According to r²SCAN, Nb substituting for Ru in ZrRuO4 [Cmmm] (1 in 4) has a theoretical energy separation between the highest filled and lowest empty states of 0.000 eV. According to HSE, substitutional Sb on the Cd site (Sb_Cd) (site 4 of 4) in monoclinic Cd4 Mg1 Te6 Zn1 [Cm, no. 8] (1 in 12) has a theoretical energy separation between the highest filled and lowest empty states of 0.963 eV, a net spin magnetisation per cell of 1 μ_B and a maximum local spin moment of 0.331 μ_B. At the LDA level, substitutional Al on the Mo site (Al_Mo) (site 1 of 3) in trigonal Mo3 Se2 Te6 W1 [P3m1, no. 156] (16.7% Al) shows a theoretical energy separation between the highest filled and lowest empty states of 0.000 eV. According to GGA-PBE, a neutral Ti monovacancy (V_Ti) in LiNbO3-type MnTiO3 (40-atom cell) (remark: doubtful: the moment doesn't fit the electron count, so bands are partly filled on this k-mesh) has a theoretical energy separation between the highest filled and lowest empty states of 0.000 eV and a theoretical maximum gap around the Fermi energy of 0.209 eV. According to GGA-PBEsol, a neutral S vacancy (site 3 of 4) in Zn7S4Se2Te [R3m] (42-atom cell) has a theoretical energy separation between the highest filled and lowest empty states of 0.140 eV and a theoretical maximum gap around the Fermi energy of 0.216 eV. At the HSE level, neutral Al on the Te site (Al_Te) in rhombohedral Al2 C1 Te1 [R3m, no. 160] (64-atom cell) shows a theoretical energy separation between the highest filled and lowest empty states of 0.000 eV and a maximum local spin moment of 0.009 μ_B. At the PBE+D3(BJ) level, As substituting for Se (site 1 of 2) in gamma-InSe [R3m] (1 in 14) shows a theoretical energy separation between the highest filled and lowest empty states of 0.000 eV. According to optB86b-vdW, Sn2Si5Ge7 [Cm] has a theoretical energy separation between the highest filled and lowest empty states of 0.000 eV. According to PBE0, Hf12AsS20Se3 [R3] has a theoretical energy separation between the highest filled and lowest empty states of 1.166 eV and a maximum local spin moment of 0.326 μ_B. According to LAK, tetragonal P1 Ta1 [I4_1md, no. 109] has a theoretical energy separation between the highest filled and lowest empty states of 0.000 eV. At the r²SCAN level, a neutral C monovacancy (V_C) (site 2 of 3) in trigonal C1 Si1 [P3m1, no. 156] (24-atom cell) shows a theoretical energy separation between the highest filled and lowest empty states of 0.000 eV. At the HSE level, a neutral Al vacancy (site 3 of 6) in Al3As2Sb [P3m1] (48-atom cell) shows a theoretical energy separation between the highest filled and lowest empty states of 0.000 eV.